HSEsol gives RaN2 (space group C2/c) a DOS within ~0.2 eV of E_F of 0.427 states/eV per atom.